1. PdNaPSe4 (#140): r2SCAN+rVV10 NN P–Se separation 2.22 Å, NN Pd–Se separation 2.45 Å, NN Na–Se separation 3.17 Å